Calculated properties

formula, space group, system, method, remark, result
RuNi, P3m1, "(11-20) surface, 5.2 Å film", HSE06 hybrid DFT, doubtful, vacuum work function 4.34 eV
cubic RaO(110), "Fm-3m, cubic", thickness t = 10.0 Å, r2SCAN meta-GGA, -, calculated bandgap 1.28 eV
trigonal Y3Co2(10-11), "P-3m1, trigonal", thickness t = 9.8 Å, MS-B86bl, doubtful: it includes the strain energy of another functional's geometry, specific surface energy 1.07 J/m2
Hf2Zr2CN, Cmmm, "Se substituting for N, 1 in 4", HSE06 hybrid DFT, -, ΔE_sub 2.71 eV
Mg2PdAl, P63/mmc, -, vdW-DF-C09, doubtful: it includes the strain energy of another functional's geometry, formation energy from the elements -0.47 eV per atom
rhombohedral Mg4Pt3(0001), "R-3m, rhombohedral", thickness t = 7.1 Å, r²SCAN+SOC, -, vacuum work function 3.23 eV
Fe3Co4Al, P4/mmm, "Sn substituting for Al, 1 in 4", DFT (PBEsol), -, N(E) within ~0.4 eV of EF 0.750 states/eV per atom; spin polarisation of the electronic states near the Fermi level -50.35 %; net spin magnetic moment per cell 56.49 Bohr magnetons; largest single-site spin moment (m_max) 2.803 Bohr magnetons
Co4Ni3, Immm, -, PBEsol+DMFT, -, largest long-lived d-shell local moment in the paramagnetic state 1.017 Bohr magnetons; max. instantaneous d moment 1.666 Bohr magnetons; quasiparticle mass renormalization 2.393